the gas-phase protolysis WCl5 + CH3C(O)OH → W(CH3C(O)O)Cl4 + HCl by ωB97M-V//ωB97X-D3(BJ) → Eckart tunneling factor at the highest transition state (100 °C) 1, Eckart tunneling factor at the highest transition state (200 °C) 1, Eckart tunneling factor at the highest transition state (300 °C) 1, Eckart tunneling factor at the highest transition state (400 °C) 1
gas-phase reaction Ru(acac)2(CO) + SiH3NHSiH3 → RuH(N(SiH3)2)(acac)2(CO), second reactant: a molecular model of an imide bridge; surface modeled: silicon nitride; acac: acetylacetonate by ωB97M-V//ωB97X-D3(BJ) → Eckart tunneling factor at the highest transition state (100 °C) 1, Eckart tunneling factor at the highest transition state (200 °C) 1, Eckart tunneling factor at the highest transition state (300 °C) 1, Eckart tunneling factor at the highest transition state (400 °C) 1
the gas-phase protolysis MnCp2 + HI → MnCpI + CpH by ωB97M-V//ωB97X-D3(BJ) → Eckart tunneling factor at the highest transition state (100 °C) 1, Eckart tunneling factor at the highest transition state (200 °C) 1, Eckart tunneling factor at the highest transition state (300 °C) 1, Eckart tunneling factor at the highest transition state (400 °C) 1
the gas-phase ligand exchange ZrH2Cl2 + SiH4 → ZrH3Cl + SiH3Cl by ωB97M-V//ωB97X-D3(BJ) → Eckart tunneling factor at the highest transition state (100 °C) 1, Eckart tunneling factor at the highest transition state (200 °C) 1, Eckart tunneling factor at the highest transition state (300 °C) 1, Eckart tunneling factor at the highest transition state (400 °C) 1
gas-phase protolysis Cu(P(CH3)3)Cp + HCOOH → Cu(P(CH3)3)(HCOO) + CpH by ωB97M-V//ωB97X-D3(BJ) → Eckart tunneling factor at the highest transition state (100 °C) 2.8, Eckart tunneling factor at the highest transition state (200 °C) 2, Eckart tunneling factor at the highest transition state (300 °C) 1.6, Eckart tunneling factor at the highest transition state (400 °C) 1.4
ligand exchange between Hf(CH₃O)₄ and SiH₃N(CH₃)₂ to give Hf(N(CH₃)₂)(CH₃O)₃ and SiH₃OCH₃ in the gas phase by ωB97M-V//ωB97X-D3(BJ) → Eckart tunneling factor at the highest transition state (100 °C) 1, Eckart tunneling factor at the highest transition state (200 °C) 1, Eckart tunneling factor at the highest transition state (300 °C) 1, Eckart tunneling factor at the highest transition state (400 °C) 1
gas-phase protolysis MnCp2 + CH3C(O)OH → Mn(CH3C(O)O)Cp + CpH by ωB97M-V//ωB97X-D3(BJ) → Eckart tunneling factor at the highest transition state (100 °C) 1, Eckart tunneling factor at the highest transition state (200 °C) 1, Eckart tunneling factor at the highest transition state (300 °C) 1, Eckart tunneling factor at the highest transition state (400 °C) 1
homogeneous gas reaction in which Si(CH₃)₃(OCH₃) and Al(CH₃)₃ swap ligands to yield Si(CH₃)₄ and Al(CH₃O)(CH₃)₂ by ωB97M-V//ωB97X-D3(BJ) → Eckart tunneling factor at the highest transition state (100 °C) 1, Eckart tunneling factor at the highest transition state (200 °C) 1, Eckart tunneling factor at the highest transition state (300 °C) 1, Eckart tunneling factor at the highest transition state (400 °C) 1